We ran HSE06 hybrid DFT on PbRa2TeO6(110) (Fm-3m, No. 225) (6.2 Å film) and found that its calculated energy band gap is 3.8 eV.
We ran r2SCAN meta-GGA on Ag substituting for Zr in ZrS (P4/nmm) (1 in 16) and found that its substitution energy is 2.2 eV.
When a thin (110)-oriented layer of InZnPt (about 11 Å thick) is calculated with GGA-PBEsol (remark: doubtful), the DOS within ~0.2 eV of EF is 0.450 states/eV per atom.
We ran GGA-PBEsol on a neutral selenium antisite on the nickel site (Se_{Ni}) in NiMnSe2 (P-3m1, No. 164) (36-atom cell, from the pure elements) and found that its formation enthalpy is 2.6 eV.